{"compound": "OH/H-terminated Si(100)-(2×1) (one of each per dimer, all OH on the same side of the dimer row)", "system": "reaction O-H* + AlMe3 → O-AlMe2* + CH4 (first ligand exchange), slab area 1.18 nm² per cell", "method": "r²SCAN+rVV10", "ZPE(TS) − ZPE(adsorbed reactants) [eV]": -0.13, "ΔZPE‡ relative to the separated reactants [eV]": -0.04, "vibrational zero-point contribution to the adsorption energy ΔE_ads in the pre-reaction complex [eV]": 0.09, "reaction zero-point energy change ΔZPE (infinitely separated reactants to infinitely separated products) [eV]": 0.06}
{"compound": "α-cristobalite SiO2(101) slab with 4.9 single Si–OH groups per square nanometer of surface", "system": "reaction O-H* + NbCl5 → O-NbCl4* + HCl (first ligand exchange), slab area 1.63 nm² per cell", "method": "r²SCAN+rVV10", "ZPE(TS) − ZPE(adsorbed reactants) [eV]": -0.03, "ΔZPE‡ relative to the separated reactants [eV]": 0.01, "vibrational zero-point contribution to the adsorption energy ΔE_ads in the pre-reaction complex [eV]": 0.04, "reaction zero-point energy change ΔZPE (infinitely separated reactants to infinitely separated products) [eV]": -0.12}
{"compound": "fluorinated (10-10)-oriented wurtzite ZnO, fluorine areal density 11.9×10¹⁴ cm⁻²", "system": "ligand transfer F* + BBr3 → Br* + BFBr2, which hands Br to a top Zn atom (originally bonded to 4 F and 1 O), 1.34 nm^2 surface supercell", "method": "r²SCAN+rVV10", "remark": "the surface is metastable, as it has a lower form", "ZPVE correction to the activation barrier from the adsorbed state [eV]": -0.05, "ZPE(TS) − ZPE(separated reactants) [eV]": 0.00, "ZPE contribution to the adsorption energy of the unreacted adsorbed state [eV]": 0.03, "zero-point correction to ΔEr, non-interacting reactants to non-interacting products [eV]": 0.02}
{"compound": "H-covered Ge(001)-2×1, strained by +1.5% in its plane", "system": "reaction H* + H* → H2(g) (recombinative desorption) at the two atoms of one dimer (Ge-H and Ge-H), 2.64 nm² cell", "method": "r²SCAN+rVV10", "ZPE correction to the barrier [eV]": -0.12, "zero-point vibrational energy (ZPVE) correction to the reaction energy for forming the separated products [eV]": -0.13}
{"compound": "otherwise H-covered Si(001)-2×1", "system": "reaction SiH3Cl(g) → SiH3* + Cl* (dissociative adsorption) at the two atoms of one dimer (bare Ge and bare Ge), 2.36 nm² cell", "method": "r²SCAN+rVV10", "difference in zero-point energy between the transition state and the adsorbed state [eV]": -0.01, "zero-point correction to ETS, with the separated reactants as the zero of energy [eV]": 0.01, "change in the pre-reaction adsorption energy on including ZPE [eV]": 0.02, "zero-point energy correction to the reaction energy from the separated reactants to the product [eV]": 0.01}
{"compound": "pristine monoclinic HfO2(-111)", "system": "ligand transfer O* + TiF4 → O-TiF3* + F*, which hands F to a top Hf atom (originally bonded to 6 O), 1.31 nm^2 surface supercell", "method": "r²SCAN+rVV10", "ZPVE correction to the activation barrier from the adsorbed state [eV]": -0.03, "ZPE(TS) − ZPE(separated reactants) [eV]": 0.04, "ZPE contribution to the adsorption energy of the unreacted adsorbed state [eV]": 0.07, "zero-point energy correction to the reaction energy, from separated reactants to product [eV]": 0.04}